We ran PBEsol on bismuth phosphate [Cmcm, no. 63] (under biaxial strain of +2.25% in the (010) plane) and found that its E(ε) − E(0) is 7.646 meV per atom and its half-trace of the in-plane stress tensor (compression negative) is 4.042 GPa.
When BST50 [P4/mmm, no. 123] (+0.5% strain applied along the [001] axis) is calculated with PBEsol, the avg. transverse strain εT is -0.124 %.
We ran PBEsol on a sheet of FeVSe2Te2 (remark: doubtful) and found that its electronic DOS in a window of about ±0.2 eV centered on the Fermi energy is 0.349 states/eV per atom.
We ran LDA on BiTaSe4 [I41/a, no. 88] (remark: doubtful: it includes the strain energy of another functional's geometry) and found that its enthalpy of formation is -0.28 eV/atom.